First-principles data

Cd2ZnAl3La6 in #65 | HSE06 | formation energy from the elements -0.4 eV atom⁻¹